DFT results

ligand-exchange reaction WOF₄ + SiH₃N(CH₃)₂ → WO(N(CH₃)₂)F₃ + SiH₃F in the gas phase by transition-state theory with Eckart tunneling on ωB97M-V//ωB97X-D3(BJ) (ωB97X-V for some structures) (remark: not checked against measurements; overstated, as the saddle lies below the reactants) => decadic logarithm of the fraction of reactive collisions in the infinite-pressure limit at 100 °C -3.0, decadic logarithm of the fraction of reactive collisions in the infinite-pressure limit at 200 °C -3.7, decadic logarithm of the fraction of reactive collisions in the infinite-pressure limit at 300 °C -4.2, decadic logarithm of the fraction of reactive collisions in the infinite-pressure limit at 400 °C -4.5
exchange reaction IrCl₃(g) + SiH(CH₃)₃(g) → IrHCl₂(g) + SiCl(CH₃)₃(g) by transition-state theory with Eckart tunneling on ωB97M-V//ωB97X-D3(BJ) (remark: not checked against measurements; in ωB97M-V at 300 °C it's limited by collisions, so only an upper bound; overstated, as the saddle lies below the reactants; strong spin-orbit coupling is left out) => decadic logarithm of the fraction of reactive collisions in the infinite-pressure limit at 100 °C 0.0, decadic logarithm of the fraction of reactive collisions in the infinite-pressure limit at 200 °C 0.0, decadic logarithm of the fraction of reactive collisions in the infinite-pressure limit at 300 °C 0.0, decadic logarithm of the fraction of reactive collisions in the infinite-pressure limit at 400 °C 0.0
WO(CH₃O)Cl₃ + CH₃OH → WO(CH₃O)₂Cl₂ + HCl (gas-phase protonolysis) by transition-state theory with Eckart tunneling on ωB97M-V//ωB97X-D3(BJ) (remark: this method missed its lab check on rates; overstated, as the saddle lies below the reactants) => decadic logarithm of the fraction of reactive collisions in the infinite-pressure limit at 100 °C -4.2, decadic logarithm of the fraction of reactive collisions in the infinite-pressure limit at 200 °C -4.5, decadic logarithm of the fraction of reactive collisions in the infinite-pressure limit at 300 °C -4.6, decadic logarithm of the fraction of reactive collisions in the infinite-pressure limit at 400 °C -4.7
exchange reaction TiHF₃(g) + SiH₄(g) → TiH₂F₂(g) + SiH₃F(g) by transition-state theory with Eckart tunneling on ωB97M-V//ωB97X-D3(BJ) (remark: not checked against measurements) => decadic logarithm of the fraction of reactive collisions in the infinite-pressure limit at 100 °C -16.3, decadic logarithm of the fraction of reactive collisions in the infinite-pressure limit at 200 °C -13.7, decadic logarithm of the fraction of reactive collisions in the infinite-pressure limit at 300 °C -11.9, decadic logarithm of the fraction of reactive collisions in the infinite-pressure limit at 400 °C -10.7
gas-phase oxygen transfer Ru(cymene) + N2O → RuO(cymene) + N2, cymene: p-cymene by transition-state theory with Eckart tunneling on ωB97M-V//ωB97X-D3(BJ) (ωB97X-V for some structures) (remark: this method missed its lab check on rates; needs a change of spin, so may be far slower; overstated, as the saddle lies below the reactants; a far lower saddle may exist) => base-10 logarithm of the probability of reaction per collision on the triplet surface at 100 °C in the high-pressure limit -3.3, base-10 logarithm of the probability of reaction per collision on the triplet surface at 200 °C in the high-pressure limit -3.7, base-10 logarithm of the probability of reaction per collision on the triplet surface at 300 °C in the high-pressure limit -4.0, base-10 logarithm of the probability of reaction per collision on the triplet surface at 400 °C in the high-pressure limit -4.2
gas-phase silylation Ir(acac)3 + SiH4 → Ir(SiH3)(acac)2 + Hacac, Hacac: acetylacetone (enol), acac: acetylacetonate by transition-state theory with Eckart tunneling on ωB97M-V//ωB97X-D3(BJ) (remark: not checked against measurements; part of the path wasn't followed, so the barrier may be higher) => decadic logarithm of the fraction of reactive collisions in the infinite-pressure limit at 100 °C -15.9, decadic logarithm of the fraction of reactive collisions in the infinite-pressure limit at 200 °C -13.2, decadic logarithm of the fraction of reactive collisions in the infinite-pressure limit at 300 °C -11.5, decadic logarithm of the fraction of reactive collisions in the infinite-pressure limit at 400 °C -10.2
exchange reaction Mo(CH₃)Cl₄(g) + Al(CH₃)₃(g) → Mo(CH₃)₂Cl₃(g) + Al(CH₃)₂Cl(g) by transition-state theory with Eckart tunneling on ωB97M-V//ωB97X-D3(BJ) (remark: not checked against measurements; in ωB97M-V at 300 °C it's limited by collisions, so only an upper bound; overstated, as the saddle lies below the reactants) => decadic logarithm of the fraction of reactive collisions in the infinite-pressure limit at 100 °C 0.0, decadic logarithm of the fraction of reactive collisions in the infinite-pressure limit at 200 °C 0.0, decadic logarithm of the fraction of reactive collisions in the infinite-pressure limit at 300 °C -0.2, decadic logarithm of the fraction of reactive collisions in the infinite-pressure limit at 400 °C -0.7
gas-phase protonolysis Al(CH₃CH(CH₃)O)(CH₃)₂ + CH₃CH₂OH → Al(CH₃CH₂O)(CH₃)₂ + CH₃CH(CH₃)OH by transition-state theory with Eckart tunneling on ωB97M-V//ωB97X-D3(BJ) (remark: this method missed its lab check on rates; overstated, as the saddle lies below the reactants) => decadic logarithm of the fraction of reactive collisions in the infinite-pressure limit at 100 °C -0.3, decadic logarithm of the fraction of reactive collisions in the infinite-pressure limit at 200 °C -0.4, decadic logarithm of the fraction of reactive collisions in the infinite-pressure limit at 300 °C -1.1, decadic logarithm of the fraction of reactive collisions in the infinite-pressure limit at 400 °C -1.8
gas-phase ligand exchange NiCp(NO) + AlCl3 → NiCl(NO) + AlCpCl2 by transition-state theory with Eckart tunneling on ωB97M-V//ωB97X-D3(BJ) (remark: not checked against measurements; in ωB97M-V at 300 °C it's limited by the products' separation, so only an upper bound; spin-contaminated; one step's saddle wasn't found in DFT; overstated, as the saddle lies below the reactants) => decadic logarithm of the fraction of reactive collisions in the infinite-pressure limit at 100 °C -10.8, decadic logarithm of the fraction of reactive collisions in the infinite-pressure limit at 200 °C -8.3, decadic logarithm of the fraction of reactive collisions in the infinite-pressure limit at 300 °C -6.6, decadic logarithm of the fraction of reactive collisions in the infinite-pressure limit at 400 °C -5.5
gas-phase H₂S activation by MoCl₄ through oxidative addition to yield MoH(SH)Cl₄ by transition-state theory with Eckart tunneling on ωB97M-V//ωB97X-D3(BJ) (remark: this method missed its lab check on rates; needs a change of spin, so may be far slower; another path, which needs no crossing of spins, may set the rate; may be far slower at low pressure) => log10 of the per-collision reaction probability for the singlet pathway at 100 °C in the high-pressure limit -24.1, log10 of the per-collision reaction probability for the singlet pathway at 200 °C in the high-pressure limit -20.0, log10 of the per-collision reaction probability for the singlet pathway at 300 °C in the high-pressure limit -17.3, log10 of the per-collision reaction probability for the singlet pathway at 400 °C in the high-pressure limit -15.3
RuH₂(PF₃)₄ + HCl → RuHCl(PF₃)₄ + H₂ (gas-phase protonolysis) by transition-state theory with Eckart tunneling on ωB97M-V//ωB97X-D3(BJ) (ωB97X-V for some structures) (remark: this method missed its lab check on rates) => decadic logarithm of the fraction of reactive collisions in the infinite-pressure limit at 100 °C -28.3, decadic logarithm of the fraction of reactive collisions in the infinite-pressure limit at 200 °C -23.1, decadic logarithm of the fraction of reactive collisions in the infinite-pressure limit at 300 °C -19.6, decadic logarithm of the fraction of reactive collisions in the infinite-pressure limit at 400 °C -17.2
protonolysis channel of the gas-phase Co(CH₂CHCH₂)(CO)₃ + CH₃CH(CH₃)OH reaction leading to Co(CH₃CH(CH₃)O)(CO)₃ + CH₃CHCH₂ by transition-state theory with Eckart tunneling on ωB97M-V//ωB97X-D3(BJ) (remark: this method missed its lab check on rates; needs a change of spin, so may be far slower; another path, which needs no crossing of spins, may set the rate) => base-10 logarithm of the probability of reaction per collision on the triplet surface at 100 °C in the high-pressure limit -17.6, base-10 logarithm of the probability of reaction per collision on the triplet surface at 200 °C in the high-pressure limit -14.9, base-10 logarithm of the probability of reaction per collision on the triplet surface at 300 °C in the high-pressure limit -13.1, base-10 logarithm of the probability of reaction per collision on the triplet surface at 400 °C in the high-pressure limit -11.8
the gas-phase ligand exchange Ti(CH3)2Cp2 + Si2H6 → TiH(CH3)Cp2 + CH3SiH2SiH3 by transition-state theory with Eckart tunneling on ωB97M-V//ωB97X-D3(BJ) (remark: not checked against measurements) => decadic logarithm of the fraction of reactive collisions in the infinite-pressure limit at 100 °C -24.7, decadic logarithm of the fraction of reactive collisions in the infinite-pressure limit at 200 °C -20.9, decadic logarithm of the fraction of reactive collisions in the infinite-pressure limit at 300 °C -18.3, decadic logarithm of the fraction of reactive collisions in the infinite-pressure limit at 400 °C -16.6
exchange reaction SiF₂(CH₃)₂(g) + Al(CH₃)₃(g) → SiF(CH₃)₃(g) + Al(CH₃)₂F(g) by transition-state theory with Eckart tunneling on ωB97M-V//ωB97X-D3(BJ) (remark: not checked against measurements) => decadic logarithm of the fraction of reactive collisions in the infinite-pressure limit at 100 °C -14.1, decadic logarithm of the fraction of reactive collisions in the infinite-pressure limit at 200 °C -12.4, decadic logarithm of the fraction of reactive collisions in the infinite-pressure limit at 300 °C -11.3, decadic logarithm of the fraction of reactive collisions in the infinite-pressure limit at 400 °C -10.5
gas-phase H₂O activation by Ru(CH₂CHCHCH₂)(CO)₂ through oxidative addition to yield RuH(CH₂CHCHCH₂)(OH)(CO)₂ by transition-state theory with Eckart tunneling on ωB97M-V//ωB97X-D3(BJ) (remark: this method missed its lab check on rates; part of the path wasn't followed, so the barrier may be higher; may be far slower at low pressure) => decadic logarithm of the fraction of reactive collisions in the infinite-pressure limit at 100 °C -18.0, decadic logarithm of the fraction of reactive collisions in the infinite-pressure limit at 200 °C -15.2, decadic logarithm of the fraction of reactive collisions in the infinite-pressure limit at 300 °C -13.4, decadic logarithm of the fraction of reactive collisions in the infinite-pressure limit at 400 °C -12.0
the gas-phase abstraction Nb(CH3)3Cl2 + CH3 → Nb(CH3)3Cl + CH3Cl by transition-state theory with Eckart tunneling on ωB97M-V//ωB97X-D3(BJ) (remark: not checked against measurements) => decadic logarithm of the fraction of reactive collisions in the infinite-pressure limit at 100 °C -12.8, decadic logarithm of the fraction of reactive collisions in the infinite-pressure limit at 200 °C -10.9, decadic logarithm of the fraction of reactive collisions in the infinite-pressure limit at 300 °C -9.5, decadic logarithm of the fraction of reactive collisions in the infinite-pressure limit at 400 °C -8.6